Calculated properties

formula & space group & system & theory & remark & result \\
\hline
Ca2PtPd & Fm-3m & (110) surface, 4.9 Å film & BEEF-vdW & doubtful: it includes the strain energy of another functional's geometry & surface energy 0.73 J/m2 \\
TaCoBa$_4$O$_8$ & Cmmm & cesium atom occupying a barium lattice site (site 2 of 2), on 1 of 12 sublattice sites & hybrid DFT (HSE06) & doubtful: the run may have ended in a false, metastable or unconverged electronic or spin state & theoretical widest gap near the Fermi level 0.889 eV; theoretical gap between filled and empty levels 0.129 eV; net spin moment of the cell 7 μB; largest spin moment on one atom 2.254 μB \\
SrLiAgO2 & P-4m2 & - & hybrid DFT (HSE06) & - & volume 15.5 Å³/atom \\
Ti5VPd3 & Fmm2 & - & DFT (r2SCAN) & - & density 7.212 g/cm³; mean distance to the nearest neighbour 2.689 Å; lattice constant a 4.350 Å; lattice constant b 13.06 Å; lattice constant c 9.880 Å; mean distance from Ti to its 14 nearest neighbours 2.912 Å \\
Sc$_3$LuC$_3$ & Cc & - & hybrid DFT (HSE06) & - & transverse speed of sound in a polycrystal 3.326 km/s; elastic Debye temperature 456.9 K \\
VAgSrTe$_3$ & P2$_1$/m & (010) facet, 8.4 Å thin film & hybrid DFT (HSE06) & - & largest spin moment on one atom 2.178 μB \\
Y3Zr3TaN8 & R-3m & neutral Y-on-Zr antisite, 30-atom cell & DFT (r2SCAN) & - & mean outward shift of the defect site's first shell of neighbours 0.068 Å; largest shift of a host atom 0.070 Å \\
Sn$_4$AgPd$_2$ & R$\bar{3}$m & arsenic atom occupying a tin lattice site (10-fold site), on 1 of 16 sublattice sites & optPBE-vdW & doubtful: it includes the strain energy of another functional's geometry & substitution energy 0.32 eV \\
ZrTaRu & I4mm & - & DFT (PBEsol) & without LO-TO splitting & highest zone-center phonon 229 cm-1 \\
BiIn$_2$SbTe$_4$ & P2/m & neutral tellurium vacancy (next to 1 Bi, 3 In and 2 Sb), 32-atom cell, chemical potentials of the pure elements & hybrid DFT (HSE06) & doubtful: it includes the strain energy of another functional's geometry & formation energy 1.06 eV \\
Lu$_2$Te$_3$ & Fddd & (001) facet, 6.3 Å thin film & hybrid DFT (HSE06) & - & ionization potential 5.26 eV \\
Cd$_3$BeO$_4$ & Pmn2$_1$ & indium atom occupying a cadmium lattice site (site 2 of 2), on 1 of 12 sublattice sites & r²SCAN+D3(BJ)-ATM & - & substitution energy -0.84 eV \\
Sn$_2$CrBaF$_8$ & P$\bar{1}$ & indium atom occupying a tin lattice site, on 1 of 6 sublattice sites & DFT (r2SCAN) & - & theoretical widest gap near the Fermi level 1.168 eV; theoretical gap between filled and empty levels 0.762 eV \\
Sn$_2$InAu$_8$ & C2/m & (100) facet, 22.1 Å thin film & hybrid DFT (HSE06) & - & density of states within about 0.2 eV of the Fermi level 0.286 states/eV per atom \\
MgGe$_2$I$_6$ & C2/m & two-dimensional (2D) nanosheet, 1L & vdW-DF2 & - & ionization potential 5.90 eV \\
L10 AlMn & - & germanium atom occupying a manganese lattice site, on 1 of 16 sublattice sites & MACE-MPA-0 (machine-learned potential) & doubtful: it relaxed to a cell whose proportions differ from the given one's by over 8% & substitution energy 1.13 eV \\